| crystal | symmetry | system | experiment | functional | remark | result |
|---|---|---|---|---|---|---|
| NaKTa2O6 | R3 | at 2 GPa | - | AM05 | doubtful | hole mass (harmonic mean over directions) 1.770 m_e |
| Al6 As5 Ga1 Sb2 | R3m | (0001) plane strained biaxially by -1.6% | - | PET-OMat-S (machine-learned potential) | - | energy relative to the unstrained cell 5.556 meV/atom; mean in-plane stress, positive in tension -2.215 GPa |
| beta-Si3N4 | P63/m | - | Si3N4 (c (cubic), Fd-3m): band gap = 4.8 eV | HSE06@PBE | - | calculated smallest direct gap 6.032 eV |
| Cd2 Mg5 O7 | I4/mmm | (001) plane strained biaxially by +1.5% | - | DFT-PBE | - | electron effective mass 0.26 electron masses |